With r2SCAN, we obtain for Y2C2Te (space group C2/m) a bulk modulus of 79 GPa.